r2SCAN predicts that Mo at the (10-12)[1-210] symmetric tilt grain boundary in hcp Ru (substituting for Ru 1.3 Å from the boundary plane, one solute atom per 0.69 nm²) (remark: this method missed its lab check) has a segregation energy from a substitutional site in bulk Ru (negative if bound) of -0.14 eV.